DFT results

GLLB-SC gives Ba₃NF₃ (P2₁/m) a theoretical energy band gap of 3.37 eV.
HSE06 gives Pb5S4Te (P3m1) a theoretical energy band gap of 1.25 eV.